Computed values

* LaAuGa6 in P4/mmm, +2% biaxial strain in the (100) plane, other dimensions held: r²SCAN lowest optical phonon at the zone centre (negative if imaginary) 49.69 cm⁻¹
* ordered In1.5Ga0.5BSb3 in P3m1, no. 156: WC (remark: doubtful: it includes the strain energy of another functional's geometry) energy of formation 0.29 eV/atom